Computed values

N12 gives BaIrAlO6 (P-31m) a formation energy of -1.5 eV/atom. r2SCAN predicts that ScInAl2N4 (C2/m) has an elastic Debye temperature of 796.7 K.